DFT results

Pb3CdSe4 (C2/m), -2.25% biaxial strain in the (010) plane / HSE / calculated smallest direct gap 1.312 eV